compound; symmetry; system; theory; D(E) averaged from about 0.2 eV below to about 0.2 eV above EF [states/eV per atom]; average electron speed at the Fermi level [10⁵ m/s]
NbCd; #51; +1% biaxial strain in the (001) plane; DFT (LDA); 0.826; 3.617